We ran r2SCAN on the (211) surface of Fe2CoRu (Fm-3m) and found that its work function is 4.2 eV.
When BiScS3 (P21/m) (temperature: 300) is calculated with r²SCAN+rVV10, the lattice thermal conductivity along c at 300 K by the Boltzmann equation in r2SCAN is 1.47 W/(m K).
When TiHfN2 (I41/amd, no. 141) is calculated with PBEsol, the bulk modulus is 284 GPa.
In the lab, GeTe (amorphous) shows an optical gap of 0.5 eV (300 K, photon energy where absorption coefficient is 100 cm-1, optical absorption). When cubic GeTe is calculated with evGW0, the calculated band gap is 0.4 eV.
We ran r²SCAN+U on NiMg2O3 (P63/mmc, no. 194) and found that its density is 4.64 g/cm³ and its energy above competing phases is 27 meV/atom.
We ran HSE06 on Sn5TeS4 (Cmc21, no. 36) and found that its calculated band gap is 0.6 eV.
When RbZn2InO4 (R-3m) is calculated with HSE06, the magnetic moment is 0.0 μB/atom.
We ran r2SCAN on the (110) surface of TaCoNiB2 (I-4m2) (no spin) and found that its surface energy is 3.2 J/m2.